Formula & Case & Functional & Number of arsenic vacancies remaining & Number of gallium vacancies remaining & Number of indium vacancies remaining & Total number of atoms left in interstitial, off-lattice or antisite positions & Like-atom replacement count & Final PKA distance d$_{final}$ from its starting site [Å] \\
\hline
InGaAs$_2$ & Ga primary knock-on atom (PKA), CuAu-ordered zinc blende, PKA bonded to 4 As, 144-atom supercell, 0 K, recoil ≈3° off [100], 51° from the nearest bond direction, impact parameter 1.9 Å to the As atom 4.5 Å ahead, single trajectory at E$_{PKA}$ = 17.2 eV & r2SCAN molecular dynamics & 0.00 & 1 & 0.00 & 1 & 1 & 5.7 \\